{"formula": "gas-phase dissociative ionization e⁻ + ZnEt2(py) → ZnEt(py)⁺ + C2H5 + 2 e⁻", "case": "py: pyridine", "xc": "PBE0-D3(BJ)//ωB97X-D3(BJ)", "remark": "not checked against measurements", "thermochemical threshold energy at 0 K [eV]": 7.27}
{"formula": "OH-terminated α-cristobalite SiO2(101) bearing 4.9 single Si–OH groups per square nanometer", "case": "C atom (in a molecule with no bond to the surface; bonded to H, 2 C and Hf; one of 5 alike) of intact adsorbed HfCp(NMe2)3, coverage 0.61 per nm²", "xc": "r²SCAN ΔSCF on r²SCAN+rVV10 geometries", "remark": "its lab check passed, but had no case like this", "core-level C 1s binding energy (from the vacuum level of the adsorbate-free surface, calibrated to one measured line) [eV]": 290.30}
{"formula": "B20 CoSi(001) / 4 atomic planes of hcp Ru(0001) / B20 CoSi(001) junction", "case": "listed from the bottom up, matched at 5:15:5 surface cells, strained by up to 1.7%, each crystal's close-packed rows turned from the last one's by 3° then 3°", "xc": "DFT-r2SCAN", "remark": "an idealized interface", "net Bader charge per area of the lower CoSi [e/nm²]": 1.6, "net Bader charge per area of the Ru [e/nm²]": -3.2, "net Bader charge per area of the upper CoSi [e/nm²]": 1.6}
{"formula": "gaseous GaClI2⁺", "case": "doublet, cation of: chlorodiiodogallium", "xc": "ωB97X-D3(BJ)", "Hirshfeld charge on the Ga atom [e]": 0.53, "Hirshfeld charge on the Cl atom [e]": -0.04, "Hirshfeld charge on each I atom [e]": 0.26, "Hirshfeld spin population on the Ga atom": 0.01, "Hirshfeld spin population on the Cl atom": 0.00, "Hirshfeld spin population on each I atom": 0.50}
{"formula": "five-coordinate site of ScF3(100)", "case": "reaction Sc* + F* + Si(CH3)3(OCH3)(g) → Sc(OCH3)* + SiF(CH3)3(g) at a top Sc atom (originally bonded to 5 F), 1.62 nm² cell", "xc": "HSE06-D3(BJ)//r²SCAN+rVV10", "remark": "not checked against measurements", "reaction energy of the ligand's uptake [eV]": -0.10}
{"formula": "reduced-density amorphous InGaZnO4 (ρ = 4.75 g cm⁻³)", "case": "O atom (bonded to 2 In and 2 Zn; 3.98 Å from the defect) at interstitial H (charge -1; as H on metal; nearest metals In at 1.9 Å, In at 2.1 Å, In at 2.8 Å, In at 2.8 Å and Zn at 2.9 Å)", "xc": "LAK on r²SCAN geometries", "remark": "such values missed their lab check; a learned potential made the glass; the structure isn't a minimum in HSE06; usually not the lowest form at this charge", "quadrupole coupling C_Q of ¹⁷O [MHz]": 2.49}
{"formula": "gas-phase reaction CrO2(NEtMe)2 → CrO2(NEtMe) + NEtMe", "xc": "PBE0-D3(BJ)", "Cr-N distance to the leaving ligand in the reactant [Å]": 1.801, "total Wiberg-Mayer bond order to the leaving ligand": 0.92, "relaxed force constant of the bond that breaks [N/m]": 380, "Bader charge on the leaving ligand in the reactant [e]": -0.27, "electronic dissociation energy to unrelaxed fragments [kJ/mol]": 269}
{"formula": "COOH* ⟶ CO2* + H* at the Al-terminated (110) facet of γ-phase TiAl", "xc": "r²SCAN+rVV10//rev-vdW-DF2", "remark": "not checked against measurements; the slab's lower magnetic state isn't used", "reaction energy (each species adsorbed separately) [eV]": -1.06}
{"formula": "monoclinic HfO2", "sg": "P21/c", "case": "calcium at the hafnium position (Ca_Hf)", "xc": "r²SCAN with HSE06 band edges + a polaron self-interaction correction", "remark": "a charge may not be stable", "zero phonon line (electron capture at charge -1) [eV]": 4.50, "relaxation energy (electron capture at charge -1) [eV]": 1.38, "mean phonon energy (electron capture at charge -1) [meV]": 61, "lower bound on the Huang Rhys factor (electron capture at charge -1)": 22.7, "classical barrier to nonradiative capture (electron capture at charge -1) [eV]": 1.76, "emission width at 300 K (electron capture at charge -1) [eV]": 0.75}
{"formula": "Sn-doped, O-deficient polar orthorhombic Pca2_1 ZrO2 with Sn on 3.12% of cation sites and uncompensated vacancies on 3.12% of O sites", "case": "stress-free, one quasi-random Zr31SnO62 cell, single domain, axis 1 the long one and 3 along the polarization as counted from fluorite", "xc": "DFT (LDA)", "remark": "not checked against measurements", "piezoelectric constant d33 [pm/V]": -4.2, "piezoelectric constant d31 [pm/V]": -0.8, "piezoelectric constant d32 [pm/V]": -4.1, "piezoelectric constant d15 [pm/V]": -2.8, "piezoelectric constant d24 [pm/V]": 9.4, "piezoelectric constant d33,f of a clamped film (along c) [pm/V]": -5.93}
{"formula": "atomic Cl adsorbed on hydroxylated MgO(111), with 13.1 bridging OH per nm²", "case": "coverage 1.09 per nm²", "xc": "r²SCAN+rVV10", "remark": "the gap nearly closes, so it's sensitive to the cell and method", "shortest hydrogen bond (O-H···Cl, from the surface's H to the acceptor) [Å]": 2.25}
{"formula": "aqueous cleavage of the Si-O bond of Si(CH3)3-OSiH3 (a cluster model of a low-k organosilicate) by water (helped by H2PO4⁻)", "case": "3 further explicit waters, etchant at 1 mol/L, direct path with no adduct", "xc": "ωB97M-V/C-PCM//B3LYP-D4", "remark": "this method missed its lab check; the change with temperature is unreliable", "log10 of the Eyring rate per bond in s⁻¹ (80 °C, 1 mol/L of etchant)": -10.9, "log10 of the Eyring rate per bond in s⁻¹ (160 °C, 1 mol/L of etchant)": -8.0}